Simulation summary

At the PBEsol ΔSCF on r2SCAN+rVV10 geometries level, a C atom (in C2H5; bonded to 3 H and C, and to W of the surface) of reacted EtI (split into C2H5 (on W) and I (on W)) on bare W(110) surface (coverage 0.88 per nm²) (remark: its lab check passed, but had no case like this; other products may be lower) shows a C 1s core-level binding energy (CLBE, Fermi-level reference, aligned to one measured peak) of 285.20 eV.
According to PBE0-D3(BJ) on r2SCAN+rVV10 geometries, the reaction Si-N + NH3 → Si-NH2 + H-N of one molecule with one Si-N bond in Si-rich hydrogenated amorphous silicon nitride (a-SiN:H, 13 at.% H, Si52N56H16 supercell) (at one 1.75 Å bond picked for a low transition state, with the attacked Si bonded to 3 N and 1 Si, and the leaving N to 1 H and 2 Si at angles of 109° and 123° to the bond) (remark: not checked against measurements; the glass is a bond-switching model) has an energy of the pre-reaction complex relative to the gas-phase molecule and the bare glass of -0.99 eV.
According to PBEsol, a pair made of Ti substituting for Hf and a missing Hf atom in polar orthorhombic HfO2 (space group Pca21) (in the lowest form on its migration path) (remark: a rival form or path lies close; not checked against measurements) has a min eig(P_ij), elastic dipole tensor, q = -4, E_F − E_VBM = 0 (positive for expansion) of 4.9 eV, a middle principal elastic dipole moment at charge -4, Fermi level at VBM (sign convention: positive expands the crystal) of 11.8 eV and a largest eigenvalue of the defect force-dipole tensor at charge -4, with the Fermi level at the valence band edge (positive when the defect expands the lattice) of 15.3 eV.
At the HSE06 (partly with r2SCAN force constants) + T-matrix and Boltzmann transport level, Y substituting for Ga in zinc-blende GaAs (neutral, 1e20 defects/cm³, 300 K, relaxation-time approximation) (remark: the same calculation in r2SCAN missed its lab check; from a small supercell, whose images affect the defect strongly) shows a phonon frequency at 50% cumulative lattice thermal conductivity of 2.2 THz and a phonon MFP at 50% thermal conductivity accumulation of 97 nm.
At the r2SCAN+rVV10//rev-vdW-DF2 level, Al(CH3CH(CH2)CH3)I2 adsorbed on Al/Sc-terminated Al3Sc(111) (remark: the same calculation in rev-vdW-DF2 missed its lab check; some starts fell apart, so it may be short-lived) shows a ΔE_ads (negative for stable adsorption) of -2.48 eV and a formation energy w.r.t. Al(s) + CH4(g) + HI(g) + H2(g) of -1.64 eV.
At the unimolecular rate theory on ωB97M-V//PBE0-D3(BJ) level, gaseous Co(EtCp)2 (10 Pa in 100 Pa of N2) (remark: this method missed its lab check on main-group rates; a ground state's spin is unsure) shows a log10 of the upper limit to the total single-step unimolecular decomposition rate in s⁻¹ at 100 °C of -22.7, a log10 of the upper limit to the total single-step unimolecular decomposition rate in s⁻¹ at 200 °C of -14.2, a log10 of the upper limit to the total single-step unimolecular decomposition rate in s⁻¹ at 300 °C of -8.6, a log10 of the upper limit to the total single-step unimolecular decomposition rate in s⁻¹ at 400 °C of -4.6 and a temperature giving an upper bound of 0.01 s⁻¹ on the total first-order rate constant for one-step unimolecular decomposition of 490 °C.
According to optB88-vdW//rev-vdW-DF2, COOH* dissociation to CO* and OH* on the mixed Ni/Si termination of NiSi(010) (b < a < c setting) (remark: the same calculation in rev-vdW-DF2 missed its lab check; the saddle is mainly another motion than the bond's breaking) has an E_a from the adsorbed reactant of 0.60 eV.
According to ωB97M-V//ωB97X-D3(BJ), the gas-phase dissociative ionization e⁻ + GeMeEt → GeEt⁺ + CH3 + 2 e⁻ (remark: not checked against measurements) has a thermochemical reaction threshold ΔE(0 K) of 9.48 eV.
According to r2SCAN-D4//ωB97X-D3(BJ), the gas-phase dissociative electron attachment e⁻ + SiMe3(iPr) → SiMe2(iPr) + CH3⁻ (remark: not checked against measurements) has a thermochemical reaction threshold ΔE(0 K) of 3.75 eV.
According to LAK, ZrPd2 (space group I4/mmm) (r2SCAN structure) (remark: the lattice has imaginary phonons at 295 K in one or more functionals) has an a-axis ρ₀λ figure of merit in the constant-mean-free-path approximation of 11.4 ×10⁻¹⁶ Ω m², a ρ₀λ product along c (constant mean free path approximation) of 22.4 ×10⁻¹⁶ Ω m² and a ρ×λ figure of merit (constant mean free path, from the isotropic average of the conductivity tensor) of 13.6 ×10⁻¹⁶ Ω m².
At the RPBE//r2SCAN+rVV10 level, the etch step (*Si)2(*SiH)Si(OH) + HCl(g) → (*Si)2SiCl(OH) + *SiH2 (HCl breaking the Si-Si dimer bond) on Si(100)-(2×1), with one OH and one H on each dimer, and every OH on the same side of the row (1.18 nm² cell) (remark: r2SCAN+rVV10 missed its lab check on barriers) shows an intrinsic activation energy (relative to the adsorbed reactant) of 1.18 eV, a transition state energy with respect to the separated reactants of 1.03 eV and an activation barrier in the reverse direction of 1.24 eV.
According to transition-state theory on HSE06-D3(BJ)//r2SCAN+rVV10, HfCl4 adsorbed on a full inhibitor layer of (dimethylamino)trimethylsilane (bound by SiMe3(NMe2) + H* → SiC3H9* + C2H7N; 2.8 per nm²), less one molecule per cell, on amorphous SiO2 with 4.1 OH per 100 Å² of surface (1.45 nm² cell) (remark: not checked against measurements; one patch of a glass that a learned potential made; the slab has a lower form; with estimated vibrations) has an Arrhenius activation energy E_a,des for desorption of the intact molecule, T = 250 °C of 0.97 eV, a decadic logarithm of the molecular desorption rate constant in s⁻¹ at 150 °C of 5.8, a decadic logarithm of the molecular desorption rate constant in s⁻¹ at 250 °C of 8.0 and a decadic logarithm of the molecular desorption rate constant in s⁻¹ at 350 °C of 9.5.
According to r2SCAN+rVV10, SiH2(NEt2)2 adsorbed on bare Ru(0001) (coverage 0.63 per nm², intact) (remark: at best metastable, as a reacted form is lower in r2SCAN+rVV10) has a Q_Bader(adsorbate), net of 0.11 e and a Δφ upon adsorption of -1.00 eV.
According to ωB97X-D3(BJ), gaseous TiCp(NMe2)3⁺ (doublet, cation of: (cyclopentadienyl)tris(dimethylamido)titanium) has a θ_min(N–Ti–N) of 102 deg and a largest ∠N–Ti–N of 109 deg.
At the rev-vdW-DF2 level, an adsorbed layer of chlorine atoms on the Si termination of HfSi(210) (lattice constants a > c > b) (1.07 nm² cell) shows a work function at a coverage of 7.5 per nm² of 5.48 eV and an average Bader charge per adsorbate at a coverage of 7.5 nm⁻² of -0.61 e.
According to PBE0-D3(BJ), the gas-phase reaction Mo(CH2CHCH2)4 → Mo(CH2CHCH2)3 + CH2CHCH2 (remark: not checked against measurements) has a Δ_rH(298 K) of 185.6 kJ mol⁻¹ and a molar reaction entropy at 298 K, 1 bar of 240 J/(mol K).
At the r2SCAN+rVV10 level, one Kr atom in HfSiO4 with an amorphous structure (at one cell's bottleneck, in a ring of 1 Hf, 5 Si and 6 O atoms, centred 1.86 Å from the nearest atom of the undisturbed glass, closest contact Kr to O 2.58 Å) (remark: not checked against measurements; a learned potential made the glass) shows a percolation barrier for permeation through the glass, measured from the free gas of 2.96 eV, an E_a for diffusion (highest transition state on the easiest route through the glass vs. the most stable site) of 2.83 eV and a zero-point energy correction to the permeation barrier of 0.02 eV.
According to r2SCAN+rVV10, wurtzite Al0.75Sc0.25N doped with 8.33% B on the cation sites ((0001) film at -2% biaxial strain, one quasi-random Al32Sc12B4N48 cell) (remark: this method missed its lab check) has an ordinary component of the high-frequency dielectric tensor, E ⊥ c of 4.89 and an electronic dielectric constant along [0001] of 5.08.
At the r2SCAN+rVV10 level, t-phase HfO2 (P42/nmc) doped with 3.12% La (cation-site basis) and 1.56% F (anion-site basis) (stress-free, one quasi-random Hf31LaO63F cell) (remark: the tetragonal cell is distorted, and is tetragonal only on average) shows an average dynamical charge of La, Born (transverse) of 4.20 e, an average dynamical charge of Hf, Born (transverse) of 5.23 e, an average dynamical charge of O, Born (transverse) of -2.62 e and an average dynamical charge of F, Born (transverse) of -1.56 e.
According to r2SCAN+rVV10, In/Ta co-doped tetragonal Hf0.5Zr0.5O2 (P42/nmc) with 12.5% In and 12.5% Ta on the cation sites (stress-free, one quasi-random Hf12Zr12In4Ta4O64 cell) (remark: the tetragonal cell is distorted, and is tetragonal only on average) has an average Bader charge of In of 2.03 e, an average Bader charge of Hf of 2.74 e, an average Bader charge of Zr of 2.69 e, an average Bader charge of Ta of 3.02 e and an average Bader charge of O of -1.33 e.
At the r2SCAN with HSE06 band edges level, Co substituting for Ga in ZnInGaO4 (space group R3m) (with the pure elements as reservoirs) (remark: not checked against measurements) shows a formation energy (E_F = E_g/2) of 2.61 eV and a defect charge state q (E_F at midgap) of 0.00 e.
At the ωB97M-V//ωB97X-D3(BJ) level, the gas-phase ion-pair formation e⁻ + GeH2FCl → GeHFCl⁺ + H⁻ + e⁻ (remark: not checked against measurements) shows a thermochemical reaction threshold ΔE(0 K) of 11.17 eV.
According to RPBE on r2SCAN+rVV10 geometries, single tin adatom on suspended monolayer HfS2 (1T polytype) without defects (remark: the same calculation in r2SCAN+rVV10 missed its lab check; may not be converged) has a binding energy at the most stable site, relative to the free atom (positive = bound) of 1.60 eV and an energy at the penetration transition state, referenced to the free atom of 2.56 eV.
At the rev-vdW-DF2 level, the band of the antisymmetric Si-N stretch of NH bonded to two Si (one mode per cell) at the reacting site after the step N-H* + SiMe2(NMe2)2 → N-SiMe(NMe2)2* + CH4 on (0001)-oriented β-Si3N4 with 6.0 NH2 and 6.0 NH surface species per nm² (1.5 nm² cell) (remark: not checked against measurements; the product may have lower forms) shows an IR intensity per cell from the dynamic dipole normal to the surface of 130 km/mol.
According to r2SCAN+rVV10, SiMe4 adsorbed on Ge(100)-(2×1), with one H on each dimer atom (coverage 0.78 per nm², intact) has a slab deformation energy of 0.00 eV, an adsorbate deformation energy of 0.00 eV, an interaction term of the adsorption energy, with adsorbate and surface in their deformed geometries of -0.29 eV and a dispersion component of the adsorption energy from the nonlocal correlation functional of -0.25 eV.
According to B2GP-PLYP-D3(BJ)//ωB97X-D3(BJ), gaseous SeHBr (name: bromohydridoselenium) (remark: not checked against measurements) has a VIE of 9.26 eV, an adiabatic IE of 9.20 eV, an EA_v of 0.60 eV and an adiabatic electron affinity (EA_a) of 1.83 eV.
According to ωB97M-V//ωB97X-D3(BJ), the gas-phase dissociation CH2FCH2⁺ (rearranged) → CH2FCH + H⁺ (parent molecule: 2-fluoroethyl radical) (remark: not checked against measurements; a ground state's spin is unsure) has a 0 K dissociation energy of 10.50 eV.
At the transition-state theory on r2SCAN+rVV10 level, the reaction [C4H9S]* + HfCp2Cl2 → Cl* + [C4H9S]Hf(C5H5)2Cl (HfCp2Cl2 = dichlorobis(cyclopentadienyl)hafnium) at a full inhibitor layer of butanethiol (bound by BuSH → C4H9S* + ½ H2; 6.1 per nm²), less one molecule per cell, on pristine Cu(111) (1.48 nm² cell, gas at 10 Pa) (remark: not checked against measurements; an inhibitor lifts off the surface, over an unknown barrier; from a constrained structure, not a true saddle; the final products' energy is unknown; with estimated vibrations) shows a log10 of the site-normalized net reaction rate in s⁻¹ at 150 °C, with competing channels neglected of -33.2, a log10 of the site-normalized net reaction rate in s⁻¹ at 250 °C, with competing channels neglected of -27.1 and a log10 of the site-normalized net reaction rate in s⁻¹ at 350 °C, with competing channels neglected of -22.9.
According to scalar-relativistic r2SCAN, a single gas-phase pair of neutral F and Cr atoms (lowest electronic state found, spin-unrestricted) has a total spin squared ⟨S²⟩ at an interatomic distance of 0.9 Å of 0.76, a total spin squared ⟨S²⟩ at an interatomic distance of 1 Å of 0.76, a total spin squared ⟨S²⟩ at an interatomic distance of 1.1 Å of 8.75, a total spin squared ⟨S²⟩ at an interatomic distance of 1.2 Å of 8.76, a total spin squared ⟨S²⟩ at an interatomic distance of 1.3 Å of 8.76 and a total spin squared ⟨S²⟩ at an interatomic distance of 1.4 Å of 8.76.
At the r2SCAN ΔSCF on r2SCAN+rVV10 geometries level, a C atom (bonded to 3 H and S) of intact adsorbed MeSH on bare Mo(110) surface (coverage 0.89 per nm²) (remark: not checked against measurements; at best metastable, as a reacted form is lower) shows a core-level C 1s binding-energy shift (relative to C bonded to 3 H and S in gaseous MeSH, after adding the adsorbate-free surface's work function) of -1.88 eV, an initial-state part of the C 1s shift (relative to C bonded to 3 H and S in gaseous MeSH, after adding the adsorbate-free surface's work function) of 1.17 eV and a final-state (screening) part of the C 1s shift (relative to C bonded to 3 H and S in gaseous MeSH, after adding the adsorbate-free surface's work function) of -3.05 eV.
At the r²SCAN level, an unsupported nanowire of diameter 0.83 nm with its axis along [100], made of IrAl (space group Pm-3m) (12 atoms per repeat, as Al6Ir6) shows an average relaxation-induced bond strain with respect to the ideal as-cut geometry of -1.6 % and a maximum wire width measured from nucleus to nucleus of 7.2 angstrom.
According to ωB97M-V/SMD//B3LYP-D4 with no outer waters, the aqueous conversion of [Hf(C6H5O7)(OH)(H2O)3] (distorted capped trigonal prismatic, singlet, ligand bound by 1 alcohol O and 2 carboxyl O, protonated at carboxyl O) to [Hf(C6H6O7)(OH)2(H2O)2] (pentagonal bipyramidal, singlet, ligand bound by 1 alcohol OH and 2 carboxyl O, protonated at carboxyl O and coordinated alcohol O) (balanced by liquid water; ligand, in any protonation state: citrate) (remark: not checked against measurements) has a standard Gibbs energy change at 25 °C of 9.4 kJ mol⁻¹.